{"formula": "Sc2InN3", "sg": "Immm, no. 71", "xc": "rev-vdW-DF2", "remark": "doubtful: it includes the strain energy of another functional's geometry", "formation enthalpy [eV atom⁻¹]": -1.3}
{"formula": "ScInO3 (0001)", "sg": "R-3, no. 148", "case": "9.6 Å thick", "xc": "LDA", "IP [eV]": 6.8}
{"formula": "Sn2SiGeO8", "sg": "Immm, no. 71", "xc": "PBE", "remark": "doubtful: it includes the strain energy of another functional's geometry", "formation energy referenced to the Cmmm phases of SnSiO4 and SnGeO4 [meV atom⁻¹]": 3.494}
{"formula": "SnSiO4 (010)", "sg": "Cmmm, no. 65", "case": "9.7 Å thick", "xc": "HSE06@PBE", "IP [eV]": 8.3}
{"formula": "LuNi2B2C (lutetium nickel borocarbide)", "sg": "I4/mmm, no. 139", "case": "Fe_Ni defect, dopant: Fe, 10%", "xc": "PBE", "average DOS within approximately ±0.4 eV of the Fermi level [states/eV per atom]": 0.311}
{"formula": "Sn (tin)", "sg": "Cmce, no. 64", "case": "Pb_Sn defect (11-fold site), dopant: Pb, 3.12%", "xc": "PBE", "average DOS within approximately ±0.4 eV of the Fermi level [states/eV per atom]": 0.535}
{"formula": "Cu2ZnPbS4", "sg": "I-4", "case": "(100) surface, 11.1 Å film", "xc": "PBE", "average DOS within approximately ±0.2 eV of the Fermi level [states/eV per atom]": 0.514}
{"formula": "hcp scandium", "sg": "P6_3/mmc, no. 194", "xc": "PBEsol", "a [angstrom]": 3.276, "unit-cell edge length c [angstrom]": 5.083, "experiment": "a = 3.31, c = 5.27 Å (293 K)"}